DFT results

an extra K atom in amorphous HfSiO4, charge +1, mean over cells by PBEsol on r²SCAN geometries (remark: not checked against measurements; a learned potential made the glass; a lower path may be missing) => barrier to migrate 10 Å from its lowest site 2.50 eV
Sc_i in a-SiN:H ([H] = 20 at.%), charge +1, mean over cells by r²SCAN (remark: not checked against measurements; the glass is a bond-switching model; a lower path may be missing; the guest binds to a flaw of the glass in some cells) => barrier to migrate 10 Å from its lowest site 3.77 eV
Fe atom dissolved interstitially in amorphous Al₂O₃, charge +2, mean over cells by r²SCAN+rVV10 on r²SCAN geometries (remark: not checked against measurements; a learned potential made the glass; the glass settles at the lowest site, which raises the barrier) => barrier to migrate 10 Å from its lowest site 2.80 eV
W atom dissolved interstitially in amorphous Si₃N₄, charge 0, mean over cells by r²SCAN+rVV10 on r²SCAN geometries (remark: not checked against measurements; a learned potential made the glass; the guest binds to a flaw of the glass in some cells; a saddle is unconfirmed; a lower path may be missing; the glass settles at the lowest site, which raises the barrier) => barrier to migrate 10 Å from its lowest site 5.08 eV
interstitial Ir in organosilicate glass (SiCOH) where methyl groups number one-third of the Si atoms, charge 0, mean over cells by r²SCAN (remark: not checked against measurements; the glass is a bond-switching model; a lower path may be missing) => barrier to migrate 10 Å from its lowest site 2.33 eV
interstitial Ag impurity in hydrogenated silicon carbonitride dielectric (amorphous SiCN:H, [H] = 21 at.%), charge 0, mean over cells by HSE06 on r²SCAN geometries (remark: not checked against measurements; the glass is a bond-switching model; charge or spin leaves the guest in some cells; the guest binds to a flaw of the glass in some cells; a lower path may be missing) => barrier to migrate 10 Å from its lowest site 2.09 eV
an extra Pd atom in amorphous Si3N4, charge 0, mean over cells by DD-PBE0 on r²SCAN geometries (remark: not checked against measurements; a learned potential made the glass; the guest binds to a flaw of the glass in some cells; the glass settles at the lowest site, which raises the barrier) => barrier to migrate 10 Å from its lowest site 2.68 eV
Zr atom dissolved interstitially in amorphous Si₃N₄, charge 0, mean over cells by DD-PBE0 on r²SCAN geometries (remark: not checked against measurements; a learned potential made the glass; an electronic state is unsure; the guest binds to a flaw of the glass in some cells; a lower path may be missing) => barrier to migrate 10 Å from its lowest site 5.43 eV
interstitial Mg in a-SiOₓ with stoichiometry parameter x = 1.75, charge 0, mean over cells by HSE06 on r²SCAN geometries (remark: not checked against measurements; the glass is a bond-switching model; an electronic state is unsure) => barrier to migrate 10 Å from its lowest site 2.70 eV
Ta atom dissolved interstitially in amorphous Si₂N₂O, charge 0, mean over cells by PBEsol on r²SCAN geometries (remark: not checked against measurements; a learned potential made the glass; a lower path may be missing; a saddle is unconfirmed; the guest binds to a flaw of the glass in some cells) => barrier to migrate 10 Å from its lowest site 4.94 eV
La atom dissolved interstitially in amorphous ZrSiO₄, charge +3, mean over cells by DD-PBE0 on r²SCAN geometries (remark: not checked against measurements; a learned potential made the glass) => barrier to migrate 10 Å from its lowest site 3.23 eV
an extra Co atom in amorphous MgSiO3, charge 0, mean over cells by r²SCAN+rVV10 on r²SCAN geometries (remark: not checked against measurements; a learned potential made the glass) => barrier to migrate 10 Å from its lowest site 1.43 eV